Calculated properties

formula, symmetry, case, theory, remark, result
magnesium germanium nitride, I-42d, negative charge carriers (e⁻), HSE06 + spin-orbit coupling, -, "Seebeck coefficient (1e+18 cm⁻³ doping, 900 K) -463 μV/K; Seebeck coefficient (1e+19 cm⁻³ doping, 900 K) -269 μV/K; Seebeck coefficient (1e+20 cm⁻³ doping, 900 K) -106 μV/K"
Co(VO)2(PO4)2, P21/c, for T = 300 K, r2SCAN+U, -, cubic anharmonic force as a percentage of the harmonic force at classical thermal displacements 14; 4ph percentage of the scattering rate of heat-carrying modes 14; tunnelling contribution as a percentage of thermal conductivity 13
orthorhombic BaSi2, Pnma, at 600 K, r2SCAN, -, phonon frequency below which 50% of the heat is carried 31 cm⁻¹; phonon frequency below which 90% of the heat is carried 69 cm⁻¹
thenardite-type cadmium orthosilicate, -, -, r2SCAN, -, isochoric specific heat capacity (298 K) 0.408 J g⁻¹ K⁻¹
CuAsO2, C2, -, r2SCAN, signs depend on the cell's orientation, Pockels tensor component r32 -1.48 pm/V; Pockels tensor component r12 -1.35 pm/V; Pockels tensor component r63 -1.03 pm/V; Pockels tensor component r61 0.94 pm/V; Pockels tensor component r43 0.78 pm/V; Pockels tensor component r41 -0.60 pm/V
ordered Ga0.75Al0.25P, P-43m, -, r2SCAN + spin-orbit coupling, -, 900 K intrinsic carrier concentration 1.3e+15 per cm³
Gd3OsO7, Amm2, -, r2SCAN, -, average Gd vibrational frequency ωav 128 cm⁻¹; average Os vibrational frequency ωav 196 cm⁻¹; average O vibrational frequency ωav 412 cm⁻¹
niobium mononitride, I41md, -, r2SCAN, signs depend on the cell's orientation, Pockels tensor component r51 -1.69 pm/V; Pockels tensor component r13 -1.55 pm/V; Pockels tensor component r33 -0.91 pm/V